DFT results

compound; space group; system; theory; remark; result
Ti4Nb3Pt2; P-3m1; neutral Nb vacancy (14-fold site), 36-atom cell; DFT (PBEsol); -; density of states within about 0.4 eV of the Fermi level 0.812 states/eV per atom
SrPt2Zn3; P6/mmm; Zr substituting for Sr, 1 in 6; DFT (r2SCAN); -; "lattice constant a 5.483 Å; lattice constant c 4.132 Å; mean distance from the doped site to its 18 nearest neighbours 3.266 Å; change in volume per atom -2.204 %"
rock-salt GaTe(001) surface; -; 17.4 Å thick film; DFT (PBEsol); -; surface energy 0.30 J/m2
Pb3SSe2; P21/m; neutral Pb vacancy (next to 3 S and 3 Se), 24-atom cell; hybrid DFT (HSE06); -; "calculated widest gap near the Fermi level 0.993 eV; calculated gap between filled and empty levels 0.000 eV"
GaAlAsSb; R3m; (11-20) surface, 10.4 Å film; DFT-LDA; -; electron affinity 4.32 eV
CoRuNi2Si2; Pmn2_1, #31; -; DFT (r2SCAN); -; mean distance from Ru to its 13 nearest neighbours 2.622 Å
BaPdInGa(11-20) surface; R3m, #160; 6.7 Å thick film; optB88-vdW; doubtful; density of states within about 0.2 eV of the Fermi level 0.725 states/eV per atom
Cu2NiAsS4; I-42m, #121; -; MACE-MPA-0 (machine-learned potential); -; lowest optical phonon at the zone centre (negative if imaginary) 77.69 cm⁻¹
TiIrP(10-10) surface; P-62m, #189; 10.7 Å thick film; hybrid DFT (HSE06); -; calculated band gap 0.00 eV
Sr2Cu4ZnSi3; P-4m2, #115; -; DFT (r2SCAN); -; density of states within about 0.4 eV of the Fermi level 0.398 states/eV per atom
RbSnCl3(001) surface; P2_1/m, #11; 7.8 Å thick film; HISS; -; ionization energy 6.58 eV
TaWMo2C4(11-20) surface; P3m1, #156; 4.4 Å thick film; DFT (PBEsol); -; work function 4.33 eV
RuPdZnGa(110) surface; F-43m, #216; 4.2 Å thick film; hybrid DFT (HSE06); -; density of states within about 0.2 eV of the Fermi level 0.477 states/eV per atom
VPt2Se4Te2; C2/m; Bi substituting for Te, 1 in 6; r2SCAN+D3(BJ); -; "density of states within about 0.4 eV of the Fermi level 0.363 states/eV per atom; spin polarisation near the Fermi level 33.36 %; net spin moment of the cell 4.592 μB; largest spin moment on one atom 1.774 μB"
PbSnSSe; P2/m, #10; neutral tin-on-sulfur antisite (SnS), relative to the pure elements, supercell of 32 atoms; DFT (PBEsol); doubtful; defect formation energy 2.08 eV
Ho2CN2O2; P-3m1, #164; -; DFT (PBEsol); -; net moment 1.14 μB/atom